| Crystal | Space group | System | Method | Remark | Result |
|---|---|---|---|---|---|
| AlGa₂InAs₄ | Pmm2 | - | r²SCAN | - | calculated widest gap near the Fermi level 0.949 eV; calculated gap between filled and empty levels 0.949 eV |
| ZrAuInTe₃ | P2₁/m | - | SevenNet-l3i5 (machine-learned potential) | doubtful: it relaxed to a cell whose proportions differ from the given one's by over 8%; without LO-TO splitting | top optical phonon 182 cm⁻¹ |
| Cr₂Sc₂CSi₂ | C2/m | - | GGA-PBEsol | - | density of states within about 0.4 eV of the Fermi level 0.442 states/eV per atom |
| Cd₄Y₂Mg | C2/m | - | GGA-PBEsol | - | energy of formation -0.29 eV per atom |
| In₂ScYN₄ | C2/m | - | HSE | - | calculated widest gap near the Fermi level 2.173 eV; calculated gap between filled and empty levels 2.173 eV |
| Ti₂N | P3̄m1 | substitutional C impurity at the N site (C_N), site fraction 1/9 | LDA | - | density of states within about 0.4 eV of the Fermi level 0.840 states/eV per atom |
| VMgO₃ | Cmcm | substitutional Mo impurity at the Mg site (Mo_Mg), 16.7% Mo-doped | rMS-RPBEl | - | net spin moment of the cell 8 μB; largest spin moment on one atom 1.972 μB |
| Cu₂Ce₂Mg(100) surface | P4/mbm | 3.9 Å thin film | GGA-PBEsol | - | net moment 0.47 μB per atom |